At the r2SCAN+rVV10 level, trigonal PtSnZrS6 in #163 shows a hole effective mass m_h* harmonically averaged over directions of 1.442 m_e.